We ran rev-vdW-DF2//r²SCAN+rVV10 on the ligand transfer F* + TiCl4 → Cl* + TiFCl3, which hands Cl to a top Al atom (originally bonded to 3 O and 3 F) on fluorinated alpha-Al2O3(0001), 15.3 F/nm² (1.37 nm² cell) (remark: not checked against measurements; a surface atom is also pulled from its site) and found that its reaction energy (from the separated reactants to the adsorbed products, before desorption) is 1.40 eV. We ran RPBE//rev-vdW-DF2 on the CH3C(CH2)(CH3)NH2 + O → CH3C(CH)(CH3)NH2 + OH reaction with all species adsorbed on Ru(0001) (remark: not checked against measurements) and found that its reaction energy (each species adsorbed separately) is 0.43 eV. When CF3C(O)O(a) → CF2C(O)O(a) + F(a) on the Rh(211) facet is calculated with rev-vdW-DF2 (remark: not checked against measurements), the reaction energy (each species adsorbed separately) is -0.25 eV. We ran rev-vdW-DF2 on r²SCAN+rVV10 geometries on the reaction Si-H + H2 → Si-H + H2 of one molecule with one Si-H bond in hydrogenated amorphous silicon, with 10% H (modelled as H12Si108) (at one 1.5 Å bond picked as typical, with the attacked Si bonded to H at 1.50, Si at 2.38, Si at 2.39 and Si at 2.41 Å, and the leaving H to 1 Si) (remark: the same calculation in r2SCAN+rVV10 missed its lab check on reaction energies; a learned potential made the glass; some cells of the glass have a lower form; an exchange, so it measures only a rearrangement of the glass) and found that its reaction energy (from the free gas and the empty glass, with the by-product removed to the gas, negative if favourable) is 0.00 eV. When breakdown of CH2C already adsorbed on N/Ti-terminated TiN(100) into CH2* and adsorbed C is calculated with rev-vdW-DF2 (remark: not checked against measurements), the reaction energy (each species adsorbed separately) is 1.85 eV. When cyclo[CH(O)CHCHCHCHCH]_ads → cyclo[CCHCH(O)CHCHCH]_ads + H_ads at the iridium (211) surface is calculated with rev-vdW-DF2 (remark: not checked against measurements), the reaction energy (each species adsorbed separately) is 0.23 eV. We ran RPBE//rev-vdW-DF2 on CH3N(C)CHC(a) → CH3NC(a) + CHC(a) on the nickel (111) surface (remark: not checked against measurements) and found that its reaction energy (each species adsorbed separately) is -0.06 eV. We ran optB88-vdW//r²SCAN+rVV10 on the reaction [CH3O3S]* + Hf(NMe2)4 → NMe2* + [CH3O3S]Hf(NMe2)3* (Hf(NMe2)4 = tetrakis(dimethylamido)hafnium) at a full inhibitor layer of methanesulfonic acid (bound by MeSO3H + OH* → CH3SO3* + H2O; 4.2 per nm²) on non-crystalline HfO2 with 6.7 surface OH groups per square nanometer (1.19 nm² cell) (remark: not checked against measurements; in the adsorbed product the ligand only bridges to the surface; one patch of a glass that a learned potential made) and found that its reaction energy (from the separated reactants to the adsorbed products) is 0.55 eV. When the etch step HCl(g) → Cl (on 1 Mg) + H (on 1 O) (HCl splitting its H-Cl bond, starting over Mg and O) on clean MgO(100) surface (1.41 nm² cell) is calculated with r²SCAN+rVV10 (remark: not checked against measurements), the reaction energy (from the separated reactants to the product) is -1.35 eV. We ran optB88-vdW//rev-vdW-DF2 on the elementary step Al(C2H5)2* + CuI* → Al(C2H5)2I* + Cu* on Al-terminated θ-CuAl2(001) (remark: this method puts whole depositions too far uphill; the surface itself rearranges) and found that its reaction energy (each species adsorbed separately) is -0.10 eV. When the reaction Ru(tmm)(CO)3 → Ru(tmm)(CO)2* + CO (Ru(tmm)(CO)3 = tricarbonyl(trimethylenemethane)ruthenium) at a full inhibitor layer of benzoic acid (bound by PhCOOH + NH2* → C7H5O2* + NH3; 4.3 per nm²), less one molecule per cell, on amorphous Si3N4 surface with 4.3 NH2 nm⁻² and 4.3 NH nm⁻² (1.16 nm² cell) is calculated with optB88-vdW//r²SCAN+rVV10 (remark: not checked against measurements; its edge-sharing tetrahedra may be unusually reactive; one patch of a glass that a learned potential made; the slab has a lower form), the reaction energy (from the separated reactants to the adsorbed products) is 1.44 eV and the reaction energy (from the separated reactants to the separated products) is 1.67 eV. When the surface reaction AlH(CH3)2* + IrCl(CO)3* ⟶ AlH(CH3)2Cl* + Ir(CO)3* on the Al/Ir-terminated IrAl(110) slab is calculated with r²SCAN+rVV10//rev-vdW-DF2 (remark: this method puts whole depositions too far uphill; a bond is so stretched that an adsorbate may be little more than its pieces), the reaction energy (each species adsorbed separately) is -0.86 eV. We ran r²SCAN+rVV10//rev-vdW-DF2 on the reaction TaCl5* + AlCl3* → AlCl4* + TaCl4* on Al-terminated Al3Ta(110) (remark: this method puts whole depositions too far uphill; the program warned about an electronic state) and found that its reaction energy (each species adsorbed separately) is -0.69 eV. We ran r²SCAN+rVV10//rev-vdW-DF2 on the reaction Ta(N(CH3)2)3(NH3)* → Ta(N(CH3)2)3(NH2)* + H* on N-terminated ε-TaN(10-11) (remark: this method puts whole depositions too far uphill) and found that its reaction energy (each species adsorbed separately) is -1.84 eV. We ran rev-vdW-DF2 on decomposition of adsorbed Rh(CH2CHCH2)(CH2CHCH) to adsorbed Rh(CH2CHCH2) and adsorbed CH2CHCH on Al/Rh-terminated RhAl(110) (remark: this method puts whole depositions too far uphill) and found that its reaction energy (each species adsorbed separately) is 1.11 eV. When the reaction NH* + O* → OH* + N* on Mo(110) is calculated with r²SCAN+rVV10//rev-vdW-DF2 (remark: not checked against measurements), the reaction energy (each species adsorbed separately) is 0.92 eV.